DFT results

| crystal | space group | case | functional | remark | density of electronic states g(E) within roughly 0.2 eV on either side of the Fermi level [states/eV per atom] |
|---|---|---|---|---|---|
| Cd3PtGa3Ge2 | P-62m | 6 GPa | GGA-PBEsol | doubtful | 0.403 |